First-principles data

formula, symmetry, system, method, remark, highest zone-center phonon frequency [cm⁻¹]
trigonal CdBeSeTe, "P3m1, trigonal", -, MACE-MPA-0 (machine-learned potential), without LO-TO splitting, 480
GeZrN2, R-3m, -, DFT-PBE, without LO-TO splitting, 525
orthorhombic Sn2SSe, "Pmn21, orthorhombic", at 1.5 GPa, rVV10, without LO-TO splitting, 242
tetragonal Rb2Mg2SbBi, "P4mm, tetragonal", +1% uniaxial strain along [001], PET-MAD-S 1.6 (machine-learned potential), without LO-TO splitting, 253
Cd2HgS2Se, P3m1, -, DFT-PBE, without LO-TO splitting, 270
Al2PSb, P3m1, "-1.5% uniaxial strain along [11-20], other dimensions held", DFT-r2SCAN, without LO-TO splitting, 421
cubic Li2LaAl, "Fm-3m, cubic", -, DFT-PBE, without LO-TO splitting, 323
Ruddlesden-Popper Ba2SnO4, I4/mmm, -3.6% biaxial strain in the (001) plane, CHGNet 0.3.0+D3(BJ) (machine-learned potential), without LO-TO splitting, 655